First-principles data

Co4Ni3Pd in P-6m2 was studied in EAM (force field), where its cell volume per atom equals 11.6 Å3/atom.
Within GGA-PBEsol, Ga3AlP2Sb2 in Cm is found to have a cell volume per atom of 24.4 Å3/atom.
Ni4CuAg in P-1 was studied in EAM (force field), where its cell volume per atom equals 12.3 Å3/atom.
Ta4NbMo in P4/mmm was studied in r²SCAN, where its cell volume per atom equals 17.6 Å3/atom.
Within GGA-PBEsol, Y2Pd2Au in P4/mbm is found to have a cell volume per atom of 20.4 Å3/atom.
Within r²SCAN, TiNbMoCo in Imm2 is found to have a cell volume per atom of 15.0 Å3/atom.
CaCuAl in Pnma was studied in r²SCAN, where its cell volume per atom equals 19.7 Å3/atom.
Ca2ZnCdAs2 in P2/m was studied in MACE-MPA-0 (machine-learned potential), where its cell volume per atom equals 24.9 Å3/atom.
Within GGA-PBEsol, HfZr2TiN4 in C2/m is found to have a cell volume per atom of 11.1 Å3/atom.
Zr2AuZn in P4/mmm was studied in GGA-PBEsol, where its cell volume per atom equals 18.4 Å3/atom.
Within GGA-PBEsol, La2AuAl6Ge4 in R-3m is found to have a cell volume per atom of 21.1 Å3/atom.
Cu5Co2PtNi6 in Cm was studied in PET-OMat-S (machine-learned potential), where its cell volume per atom equals 11.6 Å3/atom.